Simulation summary

When Ba3Ta2O7 (I4/mmm) is calculated with r²SCAN, the magnetic moment is 0.0 μB per atom.
We ran optB86b-vdW on LaBiO2I2 (Pmma) and found that its magnetic moment is 0.0 μB per atom.
We ran r²SCAN+rVV10 on SnLaBa (I4/mmm) and found that its magnetic moment is 0.0 μB per atom.
We ran r²SCAN on RhRu2YB2 (Cmmm) and found that its magnetic moment is 0.0 μB per atom.
When CuHfSiAs (P4/nmm) is calculated with r²SCAN+rVV10, the magnetic moment is 0.0 μB per atom.
When ZnSbI (Cmcm) is calculated with rev-vdW-DF2, the magnetic moment is 0.0 μB per atom.
When HgDy4Se2 (R-3m) is calculated with r²SCAN+rVV10 (remark: 4f moments left out; the magnetic order is undecided), the magnetic moment is 0.1 μB per atom.
When Rb3GdBr6 (C2) is calculated with r²SCAN (remark: the magnetic order is undecided), the magnetic moment is 0.7 μB per atom.
We ran r²SCAN on HfNb4C4 (I4/m) and found that its magnetic moment is 0.0 μB per atom.
When WMo2O6 (P42/mnm) is calculated with r²SCAN+U, the magnetic moment is 0.0 μB per atom.
When Ga4CuPd3 (R3) is calculated with r²SCAN, the magnetic moment is 0.0 μB per atom.
When CaGe2O5 (Pbam) is calculated with HSE06, the magnetic moment is 0.0 μB per atom.
We ran r²SCAN+rVV10 on MgK2Se2 (Ibam) and found that its magnetic moment is 0.0 μB per atom.
We ran r²SCAN+rVV10 on InSbS2 (R-3m) and found that its magnetic moment is 0.0 μB per atom.
We ran HSE06 on Sb6O8S (R-3) and found that its magnetic moment is 0.0 μB per atom.
We ran r²SCAN on In2MgCu2S5 (I-42d) and found that its magnetic moment is 0.0 μB per atom.
We ran r²SCAN on Pt2Cu3 (R-3m) and found that its magnetic moment is 0.0 μB per atom.
When RhN (Fm-3m) is calculated with r²SCAN (remark: the magnetic order is undecided), the magnetic moment is 0.1 μB per atom.
We ran r²SCAN+rVV10 on GdHI2 (P63/mmc) and found that its magnetic moment is 0.0 μB per atom.
When Al15Mg24AsN32 (P1) is calculated with r²SCANh, the magnetic moment is 0.0 μB per atom.
When UNa4S5 (I4/m) is calculated with r²SCAN, the magnetic moment is 0.0 μB per atom.
When C2H4O2SeS (Pc) is calculated with r²SCAN+rVV10, the magnetic moment is 0.0 μB per atom.
When In7NbSe20 (P1) is calculated with r²SCAN+rVV10, the magnetic moment is 0.0 μB per atom.
We ran r²SCAN on La2Ga6Al (P-3m1) and found that its magnetic moment is 0.0 μB per atom.